DFT results

Task: estimate the HSE06+D3(BJ) result for GeTe2 (space group P21/c) (on the lattice of SiTe2).
Answer: calculated Eg^dir 1.140 eV

Task: estimate the DFT (PBEsol) result for CdPb5S6 (space group P-3m1, trigonal) (at 2 GPa).
Answer: calculated Eg^dir 0.295 eV